DFT results

octafluorocyclobutane adsorbed on Ru(0001), with a quarter layer of O in hcp hollows (2×2), coverage 0.99 per nm², intact | rev-vdW-DF2 (remark: not checked against measurements) | adsorption energy (negative if bound) -0.33 eV
aniline adsorbed on amorphous SiO2 with 4.1 Si-CH3 per nm², coverage 0.69 per nm², intact | r2SCAN+rVV10 (remark: not checked against measurements; one small patch, and a learned potential made the glass) | adsorption energy (negative if bound) -0.83 eV
Si2H6 adsorbed on hydroxylated monoclinic HfO2(-111), with 2.3 terminal OH, 2.3 bridging OH and 2.3 H2O per nm², coverage 0.76 per nm², intact | HSE06-D3//r2SCAN+rVV10 (remark: not checked against measurements) | adsorption energy (negative if bound) -0.65 eV
CH3I on Al/Sc-terminated Al3Sc(111) | RPBE//rev-vdW-DF2 (remark: the same calculation in rev-vdW-DF2 missed its lab check) | adsorption energy E_ads (negative = bound) -0.23 eV | ΔEf (vs. CH4(g), HI(g), H2(g)) 0.51 eV
Et2O adsorbed on hydroxylated α-Al2O3(0001), with 15.3 bridging OH per nm², coverage 0.73 per nm², intact | r2SCAN+rVV10 (remark: not checked against measurements) | adsorption energy (negative if bound) -0.70 eV
N2O on clean Cu(111), coverage 1.14 per nm², intact | r2SCAN+rVV10 (remark: this method missed its lab check; at best metastable, as a reacted form is lower in r2SCAN+rVV10) | adsorption energy (negative if bound) -0.23 eV
NH3(ads) on Ir(111) with an initial EtCp coverage of 1.2 per nm², 1.61 nm² cell | rev-vdW-DF2 (remark: this method missed its lab check on clean surfaces) | adsorption energy E_ads (negative = bound) -1.04 eV
CH3CCH on N/Ti-terminated TiN(100) | optB88-vdW//rev-vdW-DF2 (remark: the same calculation in rev-vdW-DF2 missed its lab check) | adsorption energy E_ads (negative = bound) -0.61 eV | formation energy relative to CH4(g) and H2(g) 4.16 eV
Al(CH3)3 on Al-terminated θ-CuAl2(001) with 6.8 preadsorbed CH3 per nm², 1.46 nm² cell | optB88-vdW//rev-vdW-DF2 (remark: the same calculation in rev-vdW-DF2 missed its lab check on clean surfaces; the surface itself rearranges) | adsorption energy E_ads (negative = bound) -0.65 eV
Zr(NEtMe)4 adsorbed on 4H-SiC(0001), with one OH on each top Si atom, coverage 0.56 per nm², intact | r2SCAN+rVV10 (remark: not checked against measurements; an idealized termination) | adsorption energy (negative if bound) -0.83 eV
HCl over fluorinated c-In2O3(111) (bixbyite, 10.1 F per nm²), coverage 0.56 per nm², intact | ωB97M-V//r2SCAN+rVV10 (remark: not checked against measurements; one of several forms of this termination; at best metastable, as a reacted form is lower in r2SCAN+rVV10) | adsorption energy (negative if bound) -0.44 eV
octafluorocyclobutane adsorbed on bare Si0.5Ge0.5(100), with buckled dimers (p(2×2)), coverage 0.82 per nm², intact | HSE06-D3//r2SCAN+rVV10 (remark: the same calculation in r2SCAN+rVV10 missed its lab check; one random arrangement of the alloy) | adsorption energy (negative if bound) -0.35 eV